PtBiS (C2/c) by HSE06 → calculated least direct gap 0.95 eV
Ni₃K₄F₁₂ (I4/mmm) by r²SCAN+U (remark: the magnetic order is undecided) → largest atomic moment 1.43 μB, magnetisation 0.00 T, size of the spin polarisation at Fermi level 0.0 %, lead of parallel spins over the best other order -4 meV per magnetic atom
CsReON2 (Pbcm) by r2SCAN → shear modulus 12 GPa, Young's modulus 31 GPa
Li₇P₅ (I-42m) by r2SCAN → calculated least direct gap 1.23 eV
SnNaSb (P6₃mc) by r2SCAN → formation energy -0.32 eV per atom
RuTlO₃ (R-3) by r2SCAN → net magnetic moment 0.00 μB per atom
Ca2Pb (Fm-3m), temperature: 300, doping: 20 by r²SCAN's bands with HSE06's correction to the gap (with spin-orbit coupling) → calculated band gap with spin-orbit coupling, negative for an overlap 0.71 eV
RhTa₃B₄ (C2/m) by PBE → net magnetic moment 0.00 μB per atom